First-principles data

We ran DFT-PBEsol on Al₂TiMg₅ (C222) and found that its density of states within about 0.2 eV of the Fermi level is 0.712 states/eV per atom, its spin polarisation near the Fermi level is 14.32 % and its largest spin moment on one atom is 0.719 μB. When TiNbGa2As2 (P4mm) is calculated with DFT (LDA), the volume is 16 Å³/atom. When RuPtAgAl (F-43m) is calculated with DFT-PBEsol, the volume is 15 Å³/atom. When Sr₂CN₂BrI (Cm) is calculated with DFT-r2SCAN, the density is 3.882 g/cm³, the mean distance to the nearest neighbour is 2.196 Å, the lattice constant a is 9.850 Å, the lattice constant b is 4.373 Å, the lattice constant c is 8.432 Å and the β of the conventional cell is 96.20 °.